Compound	Space group	Case	Theory	Remark	Result
SiH2N(CH3)2–H bond-breaking step SiH3N(CH3)2* → SiH2N(CH3)2* + H* on Si-terminated Mo3Si(110) with 3.7 PF3 nm⁻² preadsorbed	-	1.35 nm² cell	harmonic transition-state theory on RPBE//rev-vdW-DF2	the layer rearranges into a higher form than its reference, and a lower one may exist; may be too fast, as any rise to the separated fragments isn't counted; the reactant is unbound in this method, so this means little	log10 of the forward rate constant in s⁻¹ (200 °C) 12.4; log10 of the forward rate constant in s⁻¹ (300 °C) 12.6; log10 of the forward rate constant in s⁻¹ (400 °C) 12.7
monoclinic gallia	-	V_Ga-Hf_Ga, charge -2, on the Ga site with 4 O at 1.84 to 1.87 Å, atom: Hf with 6 O at 2.04 to 2.08 Å, part of the defect	r2SCAN ΔSCF	such values missed their lab check, which had only other elements; the frozen core may make Hf's shifts 10 to 20% too large	core-level Hf 4f binding-energy shift (relative to Hf on Ga's site at charge +1) -1.72 eV; initial-state part of the Hf 4f shift (relative to Hf on Ga's site at charge +1) -1.74 eV; final-state (screening) part of the Hf 4f shift (relative to Hf on Ga's site at charge +1) 0.02 eV
a-HfO2/a-In3GaZn2O8 stack	-	interstitial O (charge -2; 0.8 Å into the amorphous In3GaZn2O8 from the interface; nearest its centre are O at 0.0 Å, Zn at 2.0 Å and Zn at 2.0 Å) in a stack	PBEsol on HSE06 geometries	atoms' shifts narrowly missed their lab check; one small model of the interface; includes a wider rearrangement of the stack	initial-state O 1s binding-energy shift caused by the defect (one atom 2.8 Å from the defect's centre) -0.40 eV; initial-state Zn 2p binding-energy shift caused by the defect (one atom 3.0 Å from the defect's centre) -0.25 eV; initial-state O 1s binding-energy shift caused by the defect (one atom 3.0 Å from the defect's centre) -0.18 eV; initial-state O 1s binding-energy shift caused by the defect (one atom 3.1 Å from the defect's centre, the lower in value of 2 sorts there) -0.24 eV; initial-state O 1s binding-energy shift caused by the defect (one atom 3.1 Å from the defect's centre, the higher in value of 2 sorts there) -0.17 eV; initial-state O 1s binding-energy shift caused by the defect (mean over 2 atoms 3.2 Å from the defect's centre) -0.24 eV
bare ZrN(100) surface	-	etch step CF4(g) → CF3 (on 2 Zr) + F (on 1 Zr) (CF4 breaking its C-F bond), 1.36 nm² cell	r2SCAN+rVV10	its electronic state is in doubt	F-C distance at the transition state (a bond that the reaction breaks) 1.65 Å; lower bound on the transition state's imaginary frequency 719 cm-1
amorphous indium gallium zinc oxide with an atomic ratio of In:Ga:Zn = 3:1:1	-	O atom (bonded to 1 In and 2 Ga; 2.60 Å from the defect) at interstitial H (charge -1; as a hydroxyl; nearest metals Ga at 2.6 Å, Ga at 2.7 Å, In at 2.7 Å, In at 2.8 Å and In at 3.2 Å)	HSE06 on r2SCAN geometries	such values missed their lab check; a learned potential made the glass; metals trap two of the electrons, and in HSE06 such forms are almost never as stable as charge +1	quadrupole coupling C_Q of ¹⁷O 4.02 MHz
V at the Ru(0001)/TiN(111) coincidence interface with Ti-terminated TiN	-	substituting on the most compressed Ru site, one solute atom per 1.01 nm², matched at 16:13 surface cells, rotated by 13.9°, TiN strained by 0.3% and 0.3%	r²SCAN	not checked against measurements; an idealized interface, with no sites tried inside the TiN	segregation energy from a substitutional site in bulk Ru (negative if bound) -0.07 eV
AlN(0001) with three F for every four top Al atoms and adsorbed HBr	-	coverage 1.00 per nm², intact	r2SCAN+rVV10	the slab has an unscreened polarization field; at best metastable, as a reacted form is lower in r2SCAN+rVV10; a bond of the surface opens	net Bader charge on the adsorbate 0.03 e; vacuum level shift on adsorption 0.59 eV
In on Al's site near the interface of Al2O3 on As-terminated In0.5Ga0.5As(001)	-	0.4 Å into the amorphous Al2O3 from interface 1, the upper As-terminated (001) face of In0.5Ga0.5As against Al2O3, at a site bonded to 4 O	HSE	one site in one model; the glass itself may hold the carrier; includes a wider rearrangement of the stack; not converged with the cell's size; this method missed its lab check	transition level above valence band of In0.5Ga0.5As (0/-2) 0.41 eV; transition level below conduction band of In0.5Ga0.5As (0/-2) 0.11 eV; transition level above valence band of amorphous Al2O3 (0/-2) 4.46 eV; transition level below conduction band of amorphous Al2O3 (0/-2) 0.97 eV
TaC	Fm-3m	interstitial Fe	RPBE on r2SCAN geometries	not checked against measurements	solution energy (against bulk Fe) 5.22 eV
HfZrO4	Pc	Ta on Hf's site next to interstitial H, net spin 1 μB at charge +1 and 0 μB at charge 0, in a metastable form at charge +1	HSE	one charge is never the lowest (negative U); a lower electronic state was found; one vibration describes it poorly; such barriers missed their lab check, and real ones can be far lower	classical capture barrier from the configuration-coordinate curves (electron capture at charge +1) 0.13 eV; Marcus capture barrier (electron capture at charge +1) 0.00 eV
orthorhombic disilicon dinitride oxide (Si2N2O)	Cmc21, no. 36	F_O-F_O, in its lowest form at each charge	HSE	not checked against measurements	change in formation energy at a hydrostatic volume change of -1.5% (charge 0) -59 meV; change in formation energy at a hydrostatic volume change of +1.5% (charge 0) 64 meV; change in formation energy at -2% biaxial strain in the (001) plane (charge 0) -305 meV; change in formation energy at +2% biaxial strain in the (001) plane (charge 0) 262 meV; change in formation energy at -1% strain under uniaxial stress along [100] (charge 0) -143 meV; change in formation energy at +1% strain under uniaxial stress along [100] (charge 0) 130 meV
amorphous Si28B24N54C8H10 cell representing SiBCN with 8 at.% H	-	reaction B-N + CH3OH → B-OCH3 + H-N of one molecule with one B-N bond, at one 1.46 Å bond picked for a low transition state, with the attacked B bonded to 2 N and 1 C, and the leaving N to 1 B and 2 Si at angles of 109° and 114° to the bond, before the molecule comes	r2SCAN+rVV10	the glass is a bond-switching model	Bader charge of the attacked B 2.12 e; Bader charge of the leaving N -2.32 e
monoclinic zirconium oxide	-	Ru_Zr defect, charge 0, spin 1, about C1 symmetry, nucleus: Zr with 7 O at 2.06 to 2.30 Å, 3.34 Å from the atom with the most spin	r2SCAN on HSE06 geometries	-	net spin on the atom (in its Voronoi cell) 0.002 electrons
Ge-O bond breaking in the cluster Ge(GeH3)(OH)2-OGeH3, modelling the native oxide of germanium, by HF in aqueous solution	-	3 further explicit waters, etchant at 1 mol/L, associative path	LC-ωPBE-D3(BJ)/SMD//B3LYP-D4	this method missed its lab check; the change with temperature is unreliable	log10 of the Eyring rate per bond in s⁻¹ (80 °C, 1 mol/L of etchant) 2.8
acid hydrolysis of the Y–O bond in the Y2O3 cluster model Y(OH)F(H2O)-OY(OH)2(H2O) by aqueous H3O⁺	-	3 further explicit waters, etchant at 1 mol/L, hydrolysis	ωB97M-V/SMD//B3LYP-D4	this method missed its lab check; includes the metal's uptake of water; the metal may hold too few waters; forms with a further bridge, which can be much lower, were left out	electronic energy of the reactant complex relative to the separated reactants -219.8 kJ/mol
Ni3Al	Pm-3m	P trapped at a vacancy of Ni, P next to 8 Ni and 4 Al	r2SCAN+rVV10 on rescaled r2SCAN geometries	not checked against measurements; run without spin, though r2SCAN would give the crystal moments	binding energy of interstitial P to the vacancy (positive if they attract, without zero-point energy) 3.38 eV; binding energy of interstitial P to the vacancy (positive if they attract, with zero-point energy from r2SCAN) 3.43 eV
α-aluminium oxide	-	Y_Al defect, neutral	HSE06 (partly with r2SCAN force constants) + T-matrix	not checked against measurements	lowest resonant phonon-scattering frequency (sharp or broad, from the scattering phase shifts) 3.8 THz
Sn-alloyed polar Pca2₁ HfO2 with Sn on 6.25% of cation sites	-	(001) film at -2% biaxial strain, one quasi-random Hf30Sn2O64 cell, uniform polarization reversal with the polar and spacer layers swapping roles	HSE06 on r2SCAN+rVV10 geometries	-	calculated band gap (at the transition state) 5.73 eV
hexagonal ruthenium metal (Ru)	P63/mmc, no. 194	cleavage along a (0001) plane doped with Hf at Ru sites, 3.95 Hf per nm² or 1 per 4 primitive cells of the plane, neutral cell, cut between atomic planes 2.13 Å apart	RPBE on rescaled r2SCAN geometries	the same calculation in r2SCAN missed its lab check	change in the relaxed work of separation per Hf atom (its segregation energy from the crystal to the new surface, negative if it embrittles) -0.65 eV; relative change in the relaxed work of separation (from the pure crystal's) -8.2 %
wurtzite gallium(III) nitride	P63mc, no. 186	V_Ga-Ca_Ga, net spin 1 μB at charge -1 and 2 μB at charge -2, in a metastable form at charge -2	r²SCAN	one charge is never the lowest (negative U); the pair isn't bound at some charges; one charge would lose its carrier to a band; this method missed its lab check	transition level above valence band (-1/-2) 2.46 eV; transition level below conduction band (-1/-2) -0.09 eV
bare Pt(111) substrate	-	ordered monolayer of the phosphonic acid C11H25O3P (R-PO(OH)2 → RPO3H* + ½ H2, R = undecyl), 3.75 molecules per nm², 1 per cell	rev-vdW-DF2	this kind of calculation missed its lab check; such tilts were far too large	tilt of the tails from the surface normal 50 degrees
gas-phase dissociative ionization e⁻ + As(SMe)3 → As(SMe)2 + SMe⁺ (rearranged) + 2 e⁻	-	-	PBE0-D3(BJ)//ωB97X-D3(BJ)	not checked against measurements	thermochemical threshold energy at 0 K 10.45 eV
H-covered Au(100) at a coverage of 0.7 H atoms/nm², starting from the clean surface	-	removal of one surface atom as Au(g), 1.34 nm² cell	r2SCAN+rVV10	not checked against measurements; an upper bound	removal energy (at the easiest site found, with any ligands taken from the surface) 4.43 eV
hexagonal boron nitride	-	O_N-O_N, at the measured lattice, charge -1, spin 1/2, about C1 symmetry, nucleus: B with 1 O at 1.40 Å and 2 N at 1.46 to 1.50 Å, 2.14 Å from the atom with the most spin	HSE	-	quadrupole coupling eQVzz/h of ¹¹B 3.32 MHz; field-gradient asymmetry η 0.09; net spin on the atom (in its Voronoi cell) 0.111 electrons; net s spin on the atom (in its PAW sphere) 0.003 electrons; net p spin on the atom (in its PAW sphere) 0.049 electrons
amorphous In-Ga oxide (In:Ga = 3:1)	-	In atom (bonded to 5 O; to 6 O without the defect; 2.76 Å from the defect) at interstitial H (charge +1; as a hydroxyl; nearest metals In at 2.7 Å, In at 2.7 Å, In at 2.8 Å, In at 2.9 Å and In at 3.0 Å)	r²SCAN	such values missed their lab check, which had only other elements; a learned potential made the glass; includes a lasting rearrangement of the glass; the sign means little, as η is near 1	quadrupole coupling C_Q of ¹¹⁵In 228 MHz; field-gradient asymmetry η 0.99
tetragonal ditungsten nitride (W2N)	I41/amd, no. 141	free-standing (101) slab, 0.38 nm thick,, 6 atomic layers, both faces W-terminated and cut 0.94 Å above the next N/W layer, 300 K, current along [010]	PBEsol + non-self-consistent spin-orbit coupling on rescaled r2SCAN geometries	not checked against measurements	ballistic conductance per width (Fermi level shifted by -0.2 eV) 2.73 G₀/nm; ballistic conductance per width (Fermi level shifted by -0.1 eV) 2.64 G₀/nm; ballistic conductance per width (Fermi level shifted by +0.1 eV) 3.47 G₀/nm; ballistic conductance per width (Fermi level shifted by +0.2 eV) 3.33 G₀/nm
gaseous AsH(NEtMe)2	-	name: bis(ethylmethylamino)arsine	ωB97M-V//ωB97X-D3(BJ)	not checked against measurements	vertical ionization energy 7.74 eV; adiabatic ionization energy 7.25 eV
homogeneous gas-phase silylation step WOF4 + Si2Cl6 → WO(SiCl3)F3 + SiCl3F	-	-	transition-state theory with Eckart tunneling on PW6B95-D3(BJ)//ωB97X-D3(BJ)	not checked against measurements	log10 of the rate constant in cm³ molecule⁻¹ s⁻¹ (100 °C, high-pressure limit) -36.6; log10 of the rate constant in cm³ molecule⁻¹ s⁻¹ (200 °C, high-pressure limit) -32.1; log10 of the rate constant in cm³ molecule⁻¹ s⁻¹ (300 °C, high-pressure limit) -29.2; log10 of the rate constant in cm³ molecule⁻¹ s⁻¹ (400 °C, high-pressure limit) -27.1
amorphous oxide of Ga and Zn in the atomic ratio 2:1	-	O atom (neighbours Ga at 1.81 Å (which has 4 O), Ga at 1.87 Å (4 O), Ga at 1.92 Å (5 O)), defect-free, quenched sample 7, 1 eV broadening, energy scale calibrated to ZnO's measured peak	LAK with a full core hole on r2SCAN geometries	not checked against measurements; a learned potential made the glass	peak cross-section of the O K-edge absorption (1st of 4 peaks) 1.04 Mb; peak cross-section of the O K-edge absorption (2nd of 4 peaks) 0.82 Mb; peak cross-section of the O K-edge absorption (3rd of 4 peaks) 0.59 Mb; peak cross-section of the O K-edge absorption (4th of 4 peaks) 0.62 Mb
CO adsorbed on Al/Co-terminated CoAl(110) precovered with 5.5 AlCl per nm²	-	0.91 nm² cell	rev-vdW-DF2	this method missed its lab check on clean surfaces	adsorption energy (negative if bound) -2.26 eV; change in adsorption energy from the clean surface (positive if weaker) 0.04 eV
bare Al(111)	-	ordered monolayer of the phosphonic acid C6H7O3P (R-PO(OH)2 → RPO3H* + ½ H2, R = phenyl)	rev-vdW-DF2	this kind of calculation missed its lab check	packing density with the lowest energy per molecule (out of 3.63, 4.15 and 4.84) 3.63 molecules/nm²
5-fold site on the GaF3(01-12) surface	-	ligand transfer F* + BBr3 → Br* + BFBr2, which hands Br to a top Ga atom (originally bonded to 5 F), 2.01 nm² cell	rev-vdW-DF2//r2SCAN+rVV10	r2SCAN+rVV10 missed its lab check on barriers; a lower path may exist; the saddle may be that of another motion	activation barrier (from the adsorbed state) 0.11 eV; transition-state energy (relative to the separated reactants) -0.89 eV; reverse barrier (from the adsorbed products) 0.10 eV